transition-state theory on HSE06-D3(BJ)//r²SCAN+rVV10 with a ωB97M-V cluster correction gives the etch step (*O)SiF3 + CF4(g) → *OCF3 + SiF4(g) (CF4 breaking the last Si-O back bond; once the site has reacted with 2 HF) on α-cristobalite SiO2(101) with 4.9 single silanols per nm² (1.63 nm² cell) (remark: r2SCAN+rVV10 missed its lab check on barriers) a log10(r/s⁻¹) for barrier crossing per vacant site from the gas at 1 Torr and 25 °C of -50.4, a log10(r/s⁻¹) for barrier crossing per vacant site from the gas at 1 Torr and 250 °C of -28.7, a log10(r/s⁻¹) for barrier crossing per vacant site from the gas at 1 Torr and 600 °C of -17.0, a log10 of the rate constant in s⁻¹ for reaction from the adsorbed state at 25 °C of -42.5 and a log10 of the rate constant in s⁻¹ for reaction from the adsorbed state at 250 °C of -20.0.
transition-state theory on ωB97M-V//r²SCAN+rVV10 gives the etch step (*Ge)Ge(OH)3 + H2O(g) → *GeH + Ge(OH)4(g) (H2O breaking the last Ge-Ge back bond; once the site has reacted with 2 H2O) on Si0.5Ge0.5(100)-(2×1), with one H on each dimer atom (1.22 nm² cell) (remark: r2SCAN+rVV10 missed its lab check on barriers; one random arrangement of the alloy) a log10(rate/s⁻¹) per free site, from the gas at 1 Torr and 25 °C of -23.4, a log10(rate/s⁻¹) per free site, from the gas at 1 Torr and 250 °C of -12.7, a log10(rate/s⁻¹) per free site, from the gas at 1 Torr and 600 °C of -6.9, a log10 of the rate constant (s⁻¹) from the adsorbed state at 25 °C of -19.6, a log10 of the rate constant (s⁻¹) from the adsorbed state at 250 °C of -6.2 and a log10 of the rate constant (s⁻¹) from the adsorbed state at 600 °C of 0.8.